Simulation summary

hexagonal VN [P-6m2], scandium diffusion by exchange with a vacancy, at a V lattice site with a paired V vacancy, rich limits bounded by the pure elements or by spontaneously forming vacancies, no competing compounds included
functional: r²SCAN
remark: this method missed its lab check; a structure wasn't relaxed in its final electronic state; diffusion in real samples may be far faster
diffusion activation energy at the equilibrium vacancy concentration under V-rich conditions: 6.42 eV
diffusion activation energy at the equilibrium vacancy concentration under N-rich conditions: 3.71 eV

hexagonal AlTi2N [P63/mmc], platinum diffusion by exchange with a vacancy, Al-site substitutional–vacancy pair, vacancy also on the Al site
functional: PBEsol on r²SCAN geometries
remark: the same calculation in r2SCAN missed its lab check; diffusion in real samples may be far faster
equilibrium-vacancy diffusion activation energy with μ_Al set to bulk Al: 3.99 eV